Simulation summary

Compound; Space group; Case; Theory; Volume [Å³ per atom]
ZrIr7; Fm-3m, no. 225; uniaxial strain ε = +1% along [110]; DFT (r2SCAN); 15